Computed values

cubic CoMg in #227, neutral Co_i defect, 24-atom supercell | EV93 | density of states within about 0.4 eV of the Fermi level: 0.957 states/eV per atom | spin polarisation near the Fermi level: -55.92 % | net spin moment of the cell: 16.12 μB | largest spin moment on one atom: 1.670 μB
rhombohedral CuNi2IrSc4 in #166 | LDA | density of states within about 0.4 eV of the Fermi level: 0.632 states/eV per atom
trigonal NbZr2Hf2S10 in #164, neutral V_Hf defect, 45-atom supercell | r2SCAN-L (remark: doubtful: the cells may differ in a second way, such as a distortion that only some of them made, so their differences needn't come from the stated change) | density of states within about 0.4 eV of the Fermi level: 0.135 states/eV per atom
cubic AlRu2Nb in #225, Cr_Al defect, 1 out of 8 | BEEF-vdW | density of states within about 0.4 eV of the Fermi level: 0.248 states/eV per atom | spin polarisation near the Fermi level: 41.81 % | net spin moment of the cell: 2.547 μB | largest spin moment on one atom: 2.436 μB
cubic MoNb in #221 | TPSS | density of states within about 0.4 eV of the Fermi level: 0.694 states/eV per atom
monoclinic Ni5Ag4 in #12 | r2SCAN | density of states within about 0.4 eV of the Fermi level: 0.868 states/eV per atom | spin polarisation near the Fermi level: -62.54 % | largest spin moment on one atom: 0.680 μB
orthorhombic Pt3Ti5 in #65, neutral V_Pt defect (next to 4 Pt and 8 Ti), 32-atom supercell | r2SCAN+SOC | density of states within about 0.4 eV of the Fermi level: 1.236 states/eV per atom
alpha-Ti3C2Si, Ba_Ti defect (6-fold site), 1 out of 24 | HSE06 | density of states within about 0.4 eV of the Fermi level: 0.262 states/eV per atom
Cu2GeS3 in Imm2, Si substituting for Cu, 25% Si | PBEsol | density of states within about 0.4 eV of the Fermi level: 0.284 states/eV per atom
tetragonal Mn2Ti3Hf in #123 | BEEF-vdW | density of states within about 0.4 eV of the Fermi level: 1.299 states/eV per atom
ZnNbF6 in R-3 | vdW-DF-C09 (remark: doubtful: the average over energy may be far from the value at the Fermi level itself, and can even change the other way) | density of states within about 0.4 eV of the Fermi level: 0.981 states/eV per atom
MgAg5Bi2Se8 in P1, close pair | LDA | density of states within about 0.4 eV of the Fermi level: 0.520 states/eV per atom
hexagonal Bi2GaZr6 in #189, neutral Zr_Bi defect, 27-atom supercell | r2SCAN+SOC | density of states within about 0.4 eV of the Fermi level: 0.660 states/eV per atom
tetragonal AlHf2 in #140 | r2SCAN+SOC | density of states within about 0.4 eV of the Fermi level: 0.962 states/eV per atom
tetragonal Hf3Si2 in #127, Pd_Si defect, doped with 4.17% palladium | LDA | density of states within about 0.4 eV of the Fermi level: 0.692 states/eV per atom
tetragonal MoW6Nb in #123, Ta_Nb defect, 1 out of 4 | vdW-DF2 | density of states within about 0.4 eV of the Fermi level: 0.447 states/eV per atom
cubic GaAl3Mn4Ir4Fe4 in #215 | HSE06 | density of states within about 0.4 eV of the Fermi level: 0.438 states/eV per atom | spin polarisation near the Fermi level: -25.77 % | largest spin moment on one atom: 4.114 μB
SnGe7 in Pm | LDA | density of states within about 0.4 eV of the Fermi level: 0.076 states/eV per atom
orthorhombic CoRu5MoW in #38, Pd_Co defect, 1 out of 4 | r2SCAN | density of states within about 0.4 eV of the Fermi level: 0.807 states/eV per atom
monoclinic BiPdMg4 in #15 | PBEsol | density of states within about 0.4 eV of the Fermi level: 0.343 states/eV per atom
tetragonal Sn3Y4La2O2 in #139 | r2SCAN | density of states within about 0.4 eV of the Fermi level: 0.523 states/eV per atom
D019 WIr3 in P63/mmc, Fe substituting for Ir, 1 in 18 | HSE06 | density of states within about 0.4 eV of the Fermi level: 0.391 states/eV per atom | spin polarisation near the Fermi level: 0.87 % | net spin moment of the cell: 1.649 μB | largest spin moment on one atom: 2.960 μB
tetragonal Pd4Sr2P3Sb in #115 | HISS | density of states within about 0.4 eV of the Fermi level: 0.370 states/eV per atom
trigonal GaMn8Zr3 in #156 | PBEsol (remark: doubtful) | density of states within about 0.4 eV of the Fermi level: 1.199 states/eV per atom | spin polarisation near the Fermi level: 3.02 % | largest spin moment on one atom: 0.827 μB
rhombohedral NbTi2CrN4 in #160, neutral N_i defect, 32-atom supercell | r2SCAN+rVV10 | density of states within about 0.4 eV of the Fermi level: 0.354 states/eV per atom | spin polarisation near the Fermi level: 10.06 % | largest spin moment on one atom: 2.343 μB
tetragonal GaCoMo in #107, neutral V_Ga defect, 27-atom supercell | r2SCAN | density of states within about 0.4 eV of the Fermi level: 0.658 states/eV per atom | spin polarisation near the Fermi level: -8.09 % | largest spin moment on one atom: 1.146 μB
orthorhombic NbVO4 in #51 | PBEsol (remark: doubtful: the moment doesn't fit the electron count, so bands are partly filled on this k-mesh) | density of states within about 0.4 eV of the Fermi level: 0.336 states/eV per atom | spin polarisation near the Fermi level: 65.59 % | largest spin moment on one atom: 1.244 μB
orthorhombic IrNb in #51, Ti_Nb defect (site 2 of 2), 1 out of 12 | r2SCAN | density of states within about 0.4 eV of the Fermi level: 0.817 states/eV per atom
In2Ga2PSb3 in R-3m, neutral Ga-on-Sb antisite (next to 6 Ga), 32-atom cell | LDA | density of states within about 0.4 eV of the Fermi level: 0.469 states/eV per atom
Ni3Cu2Ga in Cmmm | r2SCAN+rVV10 | density of states within about 0.4 eV of the Fermi level: 0.649 states/eV per atom
orthorhombic Sn4Cu3MgCa2 in #21, Hf_Ca defect, 1 out of 6 | PBEsol | density of states within about 0.4 eV of the Fermi level: 0.338 states/eV per atom
monoclinic Zr6C2NSe3 in #12, P_Se defect (site 1 of 2), 1 out of 9 | PBEsol | density of states within about 0.4 eV of the Fermi level: 0.377 states/eV per atom